DFT results

revPBE gives a neutral Si vacancy (site 3 of 3) in GeSi5 (space group I-4m2) (30-atom cell, Ge-rich) a formation energy of 3.29 eV. DFT-PBE predicts that neutral antisite titanium on the zirconium sublattice in ZrTi2N3 (space group I4/mmm, #139) (30-atom cell, from the pure elements) has a formation energy of -0.08 eV. DFT (r2SCAN) predicts that a neutral titanium interstitial in omega-titanium (36-atom cell, from the pure elements) has a formation energy of 4.17 eV. AM05 predicts that a neutral P vacancy (next to 1 Al and 3 In) in In2Al2P3As (space group Cm) (under +0.5% of biaxial strain in the (001) plane (on the ordered crystal's own axes), 48-atom cell, from the pure elements) (remark: doubtful: it includes the strain energy of another functional's geometry) has a formation energy of 2.72 eV. DFT-PBE predicts that a neutral vacancy on the molybdenum sublattice in ordered W0.5Mo0.5N (space group Pmm2, #25) (32-atom cell, from the pure elements) (remark: doubtful: it includes the strain energy of another functional's geometry) has a formation energy of -1.98 eV. PET-OMat-S (machine-learned potential) gives a neutral vacancy on the silicon sublattice (next to 9 Ba) in Ba5Si3 (space group P4/ncc, #130) (32-atom cell, Si-rich) a formation energy of 1.18 eV. DFT-PBEsol gives a neutral Ni interstitial in Pt3NiSi4 (space group Pm) (32-atom cell, from the pure elements) a formation energy of 0.25 eV. DFT-PBE gives a neutral vacancy on the germanium sublattice (4-fold site) in ordered Ge1.5Si1.5N4 (space group Imm2, #44) (28-atom cell, from the pure elements) (remark: doubtful) a formation energy of 7.29 eV. MACE-MPA-0 (machine-learned potential) gives a neutral vacancy on the tantalum sublattice in Ta2NbN3 (space group R32, #155) (24-atom cell, from the pure elements) a formation energy of 2.21 eV. DFT-PBEsol gives a neutral vacancy on the silicon sublattice in ordered PtGe0.5Si0.5 (space group Pmma, #51) (32-atom cell, from the pure elements) a formation energy of 1.28 eV. DFT (r2SCAN) predicts that a neutral vacancy on the nitrogen sublattice (next to 3 Ge and 1 Sn) in ordered Sn0.5Ge1.5SiN4 (space group R3m, #160) (28-atom cell, from the pure elements) has a formation energy of 2.13 eV. DFT-PBE gives a neutral Br vacancy in rock-salt AgBr (space group Fm-3m) (32-atom cell, Ag-rich) a formation energy of 1.72 eV. DFT (r2SCAN) gives a neutral vacancy on the phosphorus sublattice (next to 4 Ga) in AlGa2P3 (space group I-4m2, #119) (30-atom cell, from the pure elements) (remark: doubtful: it includes the strain energy of another functional's geometry) a formation energy of 4.05 eV. DFT-PBEsol predicts that a neutral vacancy on the silicon sublattice (site 2 of 5) in GeSi5C5Sn (space group P3m1, #156) (36-atom cell, from the pure elements) has a formation energy of 5.72 eV. MACE-MPA-0 (machine-learned potential) predicts that a neutral vacancy on the germanium sublattice in Si4Ge3C (space group P-43m, #215) (32-atom cell, from the pure elements) has a formation energy of 1.29 eV. rev-vdW-DF2 gives a neutral vacancy on the cadmium sublattice in ordered Mg0.5Cd0.5S0.5Se0.5 (space group P3m1, #156) (36-atom cell, from the pure elements) (remark: doubtful: it includes the strain energy of another functional's geometry) a formation energy of 3.19 eV.